amorphous In-Ga-Zn oxide (In:Ga:Zn = 1:4:1), Ga atom (bonded to 5 O; 3.37 Å from the defect) at an O vacancy holding one H (charge +1; as H on metal; the missing O was bonded to 1 In, 2 Ga and 1 Zn; nearest metals Ga at 1.8 Å, In at 2.3 Å, Ga at 2.8 Å, Zn at 2.9 Å and Zn at 3.2 Å); LAK on r2SCAN geometries (remark: such values missed their lab check; a learned potential made the glass); ⁷¹Ga C_Q: -11.5 MHz
amorphous In-Ga oxide (In:Ga = 1:5), Ga atom (bonded to 4 O at 1.81 to 1.89 Å) (the lower in coupling of 2 such), defect-free, quenched sample 4; DFT (r2SCAN) (remark: such values missed their lab check; a learned potential made the glass); ⁷¹Ga C_Q: 17.7 MHz; asymmetry parameter η of the electric field gradient tensor: 0.52